Calculated properties

Crystal	Space group	System	Method	Remark	net magnetization [μ_B/atom]
Pd2Mn2PtNi2	Amm2	-	r2SCAN	not the ground state	1.51
Co2Pd2Ni5	C2/m	-	r2SCAN+rVV10	-	0.92
CoAu8	I4/mmm	(100) surface, 17.4 Å film	r2SCAN+rVV10	not the ground state	0.24
Cr2PdTe6	P-31m	-	HSE06	-	0.60
Fe2Pt	-	thin film exposing the (001) face, t ≈ 11 Å, outermost Fe atoms replaced with Cu	HSE06	-	1.72
TiCu3	Pm-3m	-	HSE06	-	0.62
CsCuF3	P4/mbm	(101) slab, 10.0 Å thick film	r2SCAN+D3(BJ)	-	0.20
Fe3Ir	-	thin film exposing the (100) face, approximately 8 Å in thickness, {0001}-oriented with respect to the parent hexagonal axes	TASK	-	2.45
ZrMnPt2	-	thin film exposing the (100) face, t ≈ 8 Å, outermost Mn atoms replaced with Co	r2SCAN	doubtful: the cell isn't fully relaxed	0.76
EuHgPb	P63mc	(10-10) slab, 4.3 Å thick film	HSE06	-	2.43
GdPtSi	I41md	(110) slab, 4.3 Å thick film	r2SCAN	-	2.48
NiAgF2	R-3m	(11-20) slab, 5.8 Å thick film	HISS	-	0.50